## ordered Sn<sub>0.0625</sub>Ge<sub>0.0625</sub>Si<sub>0.875</sub> in Amm2, orthorhombic
r2SCANh results
calculated band gap: 1.09 eV